Calculated properties

Crystal; Space group; System; Method; Remark; Result
a-GaZnO (Ga:Zn = 1:1); -; "Zn atom (bonded to 5 O; 2.69 Å from the defect) at an O vacancy (charge 0; the missing O was bonded to 2 Ga and 1 Zn; nearest metals Ga at 1.2 Å, Ga at 1.7 Å, Zn at 2.7 Å, Ga at 3.1 Å and Zn at 3.3 Å)"; DFT-r2SCAN; "such values missed their lab check; a learned potential made the glass"; "⁶⁷Zn quadrupolar coupling constant C_Q -29.6 MHz; η (EFG) 0.75"
gallium mononitride; -; interstitial Ni atom (Ni_{i}), charge 0; DFT-r2SCAN; -; Bader charge on a single Ga atom at 3.8 Å from the defect centre 1.62 e
ordered Hf0.5Zr0.5O2; Pc, No. 7; Si–Si defect pair (Si_{Hf}–Si_{Hf}), polar orthorhombic phase, Hf and Zr in alternate (001) planes, charge -1, spin 1/2, about C1 symmetry, nucleus: Hf with 7 O at 2.10 to 2.24 Å, 3.68 Å from the atom with the most spin; PBEsol on HSE06 geometries; this charge is never the stable one; N↑ − N↓ in the atom's Voronoi cell 0.013 electrons
HfO2 (amorphous, 6.7 surface F per nm²); -; F atom (bonded to Hf of the surface) of reacted HF (split into F (on Hf) and H (on O)), coverage 0.84 per nm²; r2SCAN ΔSCF on r2SCAN+rVV10 geometries; "its lab check passed, but had no case like this; one small patch, and a learned potential made the glass; the surface is metastable, as it has a lower form; other products may be lower"; F 1s BE (vs. E_vac of the adsorbate-free surface, one-point calibration to experiment) 689.40 eV
shorted FeCAP made of (001)-oriented Pca21 Hf0.5Zr0.5O2 and (111)-oriented, titanium-terminated TiN electrodes; -; 8 cation planes thick, ordered alloy, rock-salt TiN strained to fit the film, abrupt single-domain model, polarization counted from cubic fluorite, with Y in place of all the outermost cations and 1/2 O removed for each outermost cation at its top interface, polarized away from the top interface; LDA on r2SCAN+rVV10 geometries; "the same calculation in HSE06 missed its lab check; the film became distorted at an interface"; "n-type Schottky barrier with polarisation pointing away from the interface 1.57 eV; Schottky barrier for electrons Φ_Bn (P toward the contact) 0.26 eV; p-type Schottky barrier with polarisation pointing away from the interface 2.38 eV; hole injection barrier at the electrode to which the polarization points 3.70 eV"
MgZnO2; Pmc21; W on Mg's site, an ordered alloy; r2SCAN with HSE06 band edges; "an unsure finite-size correction; such peaks were too low in GaN"; peak photon energy emitted if electron capture by the +3 charge state is radiative 0.99 eV
α-Ga2O3 (R-3c) doped with Sn on 1.56% of the Ga sites (6.5×10²⁰ cm⁻³); -; periodic array of neutral dopants, at the undoped r2SCAN lattice, no spin-orbit coupling; TASK on r2SCAN geometries; the same calculation in HSE06 missed its lab check; "calculated band-gap change ΔE_g for jellium electron doping of the pure host to the same carrier concentration -0.018 eV; optical effective mass m*_opt of the dopant-free host with as many extra electrons and a uniform neutralizing background 0.387 m_e; unscreened ħω_p (undoped host, same electron count, jellium background) 1.52 eV"
a-GaZnO (Ga:Zn = 1:2); -; "O atom (bonded to 1 Ga and 3 Zn; to 1 Ga and 2 Zn without the defect; 2.49 Å from the defect) at interstitial H (charge -1; as H on metal; nearest metals Zn at 1.7 Å, Ga at 1.7 Å, Ga at 2.7 Å, Zn at 2.8 Å and Zn at 3.1 Å)"; DFT-r2SCAN; "not checked against measurements; a learned potential made the glass; usually not the lowest form at this charge; without the cell's charged background, about 0.2 eV higher per unit of positive charge; with the core hole its sign may differ"; "initial-state oxygen 1s core-electron binding energy minus its mean value in the film without defects -0.21 eV; initial-state chemical shift of the O 1s XPS binding energy from the same atom's defect-free value 0.01 eV"
ZrC; Fm-3m; Sn on Zr's site; RPBE on r2SCAN geometries; not checked against measurements; dissolution energy of Sn with elemental bulk Sn and Zr as reference states 5.71 eV
cubic titanium(III) nitride; Fm-3m, No. 225; Y solute, rich limits set by the pure elements or spontaneous vacancies, ignoring other compounds; PBEsol on r2SCAN geometries; the same calculation in r2SCAN missed its lab check; "activation energy for Ti-vacancy-mediated diffusion at equilibrium under Ti-rich conditions, referenced to the most stable site 6.23 eV; activation energy for Ti-vacancy-mediated diffusion at equilibrium under N-rich conditions, referenced to the most stable site 3.69 eV"
N vacancy near the interface of a Si3N4 layer on the polar faces of GaN; -; 0.8 Å into the GaN from interface 2, the N face, (000-1), of GaN against Si3N4, at a site bonded to 3 Ga + 1 Si, Fermi level at the VBM of GaN, against N2 molecules; DFT-r2SCAN; "one site in one model; not checked against measurements"; "formation energy, charge state +1 2.32 eV; formation energy, charge state 0 4.41 eV"
substitution of H3PO4 for H2O in aqueous [Zr(H2PO4)(OH)(H2O)6]²⁺ to form [Zr(H2PO4)2(H2O)6]²⁺; -; ligand, in any protonation state: phosphate; ωB97M-V/SMD//B3LYP-D4 with 12 explicit outer waters; not checked against measurements, and ωB97M-V/SMD's mean absolute error on binding constants is 2.5 log units; "base-10 logarithm of the equilibrium constant at 25 °C 3.3; standard reaction Gibbs energy at 25 °C -18.8 kJ mol⁻¹"